* F₆InLiRb₂ (Fm3̄m, no. 225): B1WC average volume per atom 14.6 Å3/atom
* Mg₆O₈Ti (Fm3̄m, no. 225), uniaxial strain ∥ [001]: +0.75%: rigid-ion Morse (force field) E_strained − E_unstrained 0.303 meV atom⁻¹, uniaxial stress σ (positive in tension) 1.239 GPa
* Ba₂IrO₆Zn (Fm3̄m, no. 225), at 3 GPa: hybrid DFT (HSE06) (remark: not the ground state; without LO-TO splitting) highest Γ-point phonon frequency 788 cm⁻¹
* VB3 (R-3m): r2SCAN+SOC average volume per atom 8.4 Å3/atom